Compound & Case & Theory & Remark & Cu 2p3/2 BE (vs. E$_F$, one-point calibration to experiment) [eV] & E$_B$(Cu 2p3/2) − E$_B$(substrate Cu 2p3/2) [eV] & ΔBE_initial(Cu 2p3/2) vs. substrate peak [eV] & Final-state component of the Cu 2p3/2 CLS (referenced to the substrate line) [eV] \\
\hline
bare Cu(100) & surface Cu atom (bonded to H and 8 Cu, and to Si of the adsorbate; 0.1 Å above the adsorbate-free surface's top heavy atom) beside reacted SiHCl3 (split into Cl2HSi (on Cu) and Cl (on Cu)), coverage 0.99 per nm² & r²SCAN ΔSCF on r²SCAN+rVV10 geometries & its lab check passed, but had no case like this; other products may be lower & 933.05 & 0.24 & 0.18 & 0.06 \\